crystal & space group & system & method & remark & result \\
\hline
PSG with a cation fraction P/(P + Si) of 1/9 (model Si32P4O74) & - & one He atom, at one cell's lowest site, centred 3.04 Å from the nearest atom of the undisturbed glass, closest contact He to O 3.08 Å & PBE0-D3(BJ) on r2SCAN+rVV10 geometries & not checked against measurements; the glass is a bond-switching model & energy of solution from the gas phase (negative if energetically favourable) -0.05 eV \\
W (tungsten) & Pm-3n & hydrogen interstitial defect, most stable site, H taken from H2 gas & r2SCAN+rVV10 on rescaled r2SCAN geometries & - & heat of solution without zero-point correction 0.50 eV; ΔE_sol (with r2SCAN ZPE correction) 0.60 eV \\
TiSi & Pnma & O trapped at a vacancy of Si, O next to 5 Ti, including the vacancy's formation, O taken from H2O with release of H2, removed Si referred to the pure element & r2SCAN+rVV10 on rescaled r2SCAN geometries & not checked against measurements & heat of solution without zero-point correction 0.73 eV; ΔE_sol (with r2SCAN ZPE correction) 0.50 eV \\
TiSi2 (titanium disilicide) & Fddd & substitutional magnesium on the silicon site & PBEsol on r2SCAN geometries & not checked against measurements & solution energy of Mg relative to bulk Mg and bulk Si 1.90 eV \\
sp²-bonded a-BN with one extra Ga atom & - & charge +3, Fermi level at mid-gap, mean over cells' lowest sites & HSE06 on r2SCAN geometries & not checked against measurements; the glass is a bond-switching model; the glass settled further in some cells; charge or spin leaves the guest in some cells; an electronic state is unsure & solution energy referenced to the isolated Ga atom 0.94 eV \\
CoAl (cobalt aluminide) & Pm-3m & chlorine interstitial defect, most stable site, Cl next to 4 Co and 2 Al, Cl taken from Cl2 gas & r2SCAN+rVV10 on rescaled r2SCAN geometries & not checked against measurements; run without spin, though r2SCAN would give the crystal moments; the small cell strains the interstitial, raising its energy & heat of solution without zero-point correction 7.57 eV; ΔE_sol (with r2SCAN ZPE correction) 7.63 eV \\
hydrogenated amorphous carbon (a-C:H, 36 at.% H, C96H54 cell) & - & one Kr atom, at one cell's lowest site, centred 2.34 Å from the nearest atom of the undisturbed glass, closest contact Kr to H 2.44 Å & r2SCAN on r2SCAN+rVV10 geometries & not checked against measurements; the glass is a bond-switching model & energy of solution from the gas phase (negative if energetically favourable) 0.87 eV \\
hydrogenated amorphous silicon carbide (a-SiC:H, 42 at.% H, Si40C44H60 cell) & - & one triplet O2 molecule, at one cell's lowest site, centred 2.45 Å from the nearest atom of the undisturbed glass, closest contact O to H 2.41 Å & r2SCAN on r2SCAN+rVV10 geometries & not checked against measurements; the glass is a bond-switching model; the search can miss sites where the gas takes an electron or reacts & energy of solution from the gas phase (negative if energetically favourable) -0.03 eV \\
Nb2N & P-31m & H trapped at a vacancy of Nb, H next to 3 Nb and 1 N, including the vacancy's formation, H taken from H2 gas, removed Nb referred to the pure element & r2SCAN+rVV10 on rescaled r2SCAN geometries & not checked against measurements & heat of solution without zero-point correction 2.57 eV; ΔE_sol (with r2SCAN ZPE correction) 2.62 eV \\
extra La atom in H-free amorphous silicon oxycarbide with 9% C & - & charge +1, Fermi level at mid-gap, mean over cells' lowest sites & PBEsol on r2SCAN geometries & not checked against measurements; the glass is a bond-switching model & solution energy relative to bulk La -1.80 eV; solution energy referenced to the isolated La atom -6.55 eV \\
TiN (titanium nitride) & Fm-3m & substitutional cobalt on the nitrogen site, rich limits set by the pure elements or spontaneous vacancies, ignoring other compounds & optB86b-vdW on r2SCAN geometries & not checked against measurements & heat of solution of bulk cobalt at the Ti-rich limit 2.77 eV; heat of solution of bulk cobalt at the N-rich limit 5.28 eV \\
RuAl (ruthenium aluminide) & Pm-3m & substitutional iron on the ruthenium site, rich limits set by the pure elements or spontaneous vacancies, ignoring other compounds & r2SCAN & not checked against measurements & heat of solution of bulk iron at the Ru-rich limit 0.43 eV; heat of solution of bulk iron at the Al-rich limit -0.99 eV \\